Q: What does revPBE give for KTlAl2F8 (Cmmm) (+2% biaxial strain in the (001) plane)?
A: The hole conductivity effective mass (directional harmonic mean) is 1.436 m₀.

Task: estimate the LDA result for ScBa2TaO6 (Pmmm) (on the lattice of ScPb2TaO6) (remark: doubtful).
Answer: hole conductivity effective mass (directional harmonic mean) 0.710 m₀

Q: What does PW91 give for Be2LuN2Cl (P-6m2) (remark: doubtful)?
A: The hole conductivity effective mass (directional harmonic mean) is 1.118 m₀.

Task: estimate the LDA (VWN) result for Na2Li3F5 (I4/mmm) (remark: doubtful).
Answer: hole conductivity effective mass (directional harmonic mean) 3.286 m₀

Task: estimate the GGA-PBEsol result for SnGeC6 (P-42m).
Answer: hole conductivity effective mass (directional harmonic mean) 0.413 m₀, VRH shear modulus G 176.2 GPa, Young's modulus (Voigt–Reuss–Hill average) 420.2 GPa, elastic stiffness constant C11 378.2 GPa and elastic stiffness constant C12 143.2 GPa

Q: What does LAK give for Tl6SiGeF14 (Cmmm) (at 3 GPa)?
A: The hole conductivity effective mass (directional harmonic mean) is 1.126 m₀.

Q: What does LDA give for Mg4CaO5 (Immm)?
A: The hole conductivity effective mass (directional harmonic mean) is 0.822 m₀, the VRH shear modulus G is 116.3 GPa, the Young's modulus (Voigt–Reuss–Hill average) is 281.0 GPa, the Hill-averaged Poisson ratio is 0.208 and the polycrystalline longitudinal sound velocity is 9.311 km/s.

Task: estimate the LDA result for Cd2MnTe3 (Cm) (+3% uniaxial strain along [010]) (remark: doubtful).
Answer: hole conductivity effective mass (directional harmonic mean) 0.827 m₀

Task: estimate the LDA result for Mo4Se7Te (Pm) (+4.5% biaxial strain in the (001) plane, other dimensions held).
Answer: hole conductivity effective mass (directional harmonic mean) 0.794 m₀

Task: estimate the revPBE+D3(BJ) result for GaB3P4 (P-43m).
Answer: hole conductivity effective mass (directional harmonic mean) 0.239 m₀

Q: What does PBEsol+SOC give for an isolated sheet of ScSbS3?
A: The hole conductivity effective mass (directional harmonic mean) is 0.466 m₀.

Task: estimate the PBE+D3(BJ) result for Sn2SSe3 (P2/m) (+2.4% biaxial strain in the (001) plane).
Answer: hole conductivity effective mass (directional harmonic mean) 0.493 m₀, strain-induced change in total energy 9.786 meV atom⁻¹ and average in-plane stress (tensile positive) 2.535 GPa

Q: What does r²SCAN give for PbZrO3 (Pm-3m) (at 5 GPa) (remark: doubtful)?
A: The hole conductivity effective mass (directional harmonic mean) is 0.484 m₀.

Task: estimate the PBE+D3 result for Zn2STe (R3m) (+1.6% biaxial strain in the (0001) plane, other dimensions held) (remark: doubtful: the gap is so narrow that the bands may be inverted).
Answer: hole conductivity effective mass (directional harmonic mean) 0.180 m₀

Q: What does r²SCAN give for AlBAs2 (I2_12_12_1) (-2% uniaxial strain along [001])?
A: The hole conductivity effective mass (directional harmonic mean) is 0.251 m₀, the strain-induced change in total energy is 2.609 meV atom⁻¹ and the uniaxial tensile stress (negative in compression) is -2.262 GPa.

Q: What does GGA-PBE give for Y2TaNbO8 (P2) (at 12 GPa)?
A: The hole conductivity effective mass (directional harmonic mean) is 1.854 m₀.

Q: What does GGA-PBEsol give for a sheet of InGaSeTe (-1.2% biaxial strain in its plane)?
A: The hole conductivity effective mass (directional harmonic mean) is 0.190 m₀, the strain-induced change in total energy is 2.190 meV atom⁻¹ and the average in-plane stress (tensile positive) is -0.827 N/m.

Task: estimate the PBEsol+U result for CuAlAsCl (R3m) (-1.2% biaxial strain in the (0001) plane).
Answer: hole conductivity effective mass (directional harmonic mean) 0.296 m₀, strain-induced change in total energy 2.482 meV atom⁻¹ and average in-plane stress (tensile positive) -1.502 GPa

Q: What does PBE+D3(BJ) give for Al2PAs (Cm)?
A: The hole conductivity effective mass (directional harmonic mean) is 0.337 m₀.

Q: What does GLLB-SC give for ScGe2SbTe5 (P3m1) (+1.5% biaxial strain in the (0001) plane, other dimensions held)?
A: The hole conductivity effective mass (directional harmonic mean) is 0.173 m₀.

Task: estimate the LDA result for ZrGeSi4N8 (Pm).
Answer: hole conductivity effective mass (directional harmonic mean) 1.279 m₀

Task: estimate the GGA-PBE result for AlTaO4 (Cmc21) (+3% uniaxial strain along [001], other dimensions held) (remark: doubtful).
Answer: hole conductivity effective mass (directional harmonic mean) 1.339 m₀

Task: estimate the PW91 result for MgSc6HfO12 (C2) (-1.5% biaxial strain in the (001) plane, other dimensions held).
Answer: hole conductivity effective mass (directional harmonic mean) 2.857 m₀

Q: What does GGA-PBE give for Li2TaSbN4 (C2/m) (remark: doubtful)?
A: The hole conductivity effective mass (directional harmonic mean) is 0.960 m₀.

Task: estimate the GGA-PBE result for HfZrSe4 (P2_1/m) (-1% uniaxial strain along [100]).
Answer: hole conductivity effective mass (directional harmonic mean) 0.296 m₀, strain-induced change in total energy 0.583 meV atom⁻¹ and uniaxial tensile stress (negative in compression) -0.733 GPa

Task: estimate the rev-vdW-DF2 result for Ga2B2N3As (Pmm2) (at 2 GPa) (remark: doubtful).
Answer: hole conductivity effective mass (directional harmonic mean) 1.147 m₀

Q: What does GGA-PBE give for Sr2CaTi2O7 (I4mm)?
A: The hole conductivity effective mass (directional harmonic mean) is 1.361 m₀.

Q: What does MS2 give for GeSi5N8 (Pm) (-1% biaxial strain in the (010) plane)?
A: The hole conductivity effective mass (directional harmonic mean) is 1.049 m₀.

Q: What does r²SCAN give for KBiTi2O6 (Fm-3m) (at 8 GPa) (remark: doubtful)?
A: The hole conductivity effective mass (directional harmonic mean) is 1.376 m₀.

Task: estimate the GGA-PBE result for GeSi4C5 (R3m) (+3% biaxial strain in the (0001) plane, other dimensions held).
Answer: hole conductivity effective mass (directional harmonic mean) 0.528 m₀, strain-induced change in total energy 31.66 meV atom⁻¹ and average in-plane stress (tensile positive) 14.69 GPa

Task: estimate the GGA-PBE result for K2Na3I5 (I4/mmm).
Answer: hole conductivity effective mass (directional harmonic mean) 1.176 m₀

Q: What does rSCAN give for CaBrCl (P2/m) (-1.2% biaxial strain in the (001) plane) (remark: doubtful)?
A: The hole conductivity effective mass (directional harmonic mean) is 1.752 m₀.